DFT results

crystal & symmetry & system & functional & result \\
\hline
tetragonal AsPd$_5$Tl & P4/mmm, tetragonal & cell parameters taken from CdPd$_5$As & SCAN & calculated band-gap energy 0.00 eV \\
cubic AlNiRuTi & F$\bar{4}$3m, cubic & - & r2SCAN+rVV10 & near-Fermi-level density of states (DOS, window half-width ≈ 0.2 eV) 0.713 states/eV per atom; mean Fermi velocity ⟨v$_F$⟩ 3.393 10⁵ m/s \\